Simulation summary

formula; space group; system; method; remark; result
P21/c Hf₀.₅Zr₀.₅O₂; -; clamped to the polar phase's (011) plane at -2% biaxial strain, in its own lowest orientation, one quasi-random Hf16Zr16O64 cell; HSE06 on r²SCAN+rVV10 geometries; not checked against measurements; calculated band gap 5.61 eV
pair of neutral S and Cl atoms in vacuum; -; lowest electronic state found; scalar-relativistic r²SCAN; -; energy of the next electron configuration found above the lowest at 0.9 Å separation 0.45 eV
SiCl₂N(C(CH₃)(NCH₃))(CH₃)* → SiClN(C(CH₃)(NCH₃))(CH₃)* + Cl* on the Si-terminated NiSi₂(111) surface; -; -; harmonic transition-state theory on RPBE//rev-vdW-DF2; -; "lg(k_fwd/s⁻¹) at 200 °C 7.2; lg(k_fwd/s⁻¹) at 300 °C 8.1; lg(k_fwd/s⁻¹) at 400 °C 8.8; log10 of the reverse rate coefficient in s⁻¹ per surface site at 300 °C, for unit coverages of the reacting species 5.6"
Sc₂BC₂; #139; r2SCAN structure; PBEsol + Boltzmann transport with a constant mean free path; "the same calculation in r2SCAN missed its lab check; a component's sign depends on the scattering that is assumed"; "ordinary low-field Hall coefficient R_H for B ∥ a at 295 K (negative for electrons) 0.417 ×10⁻¹⁰ m³/C; ordinary weak-field Hall coefficient at 295 K with the field along the c axis (negative for electron-like carriers) 1.87 ×10⁻¹⁰ m³/C; orientationally averaged weak-field ordinary Hall coefficient at 295 K 0.900 ×10⁻¹⁰ m³/C"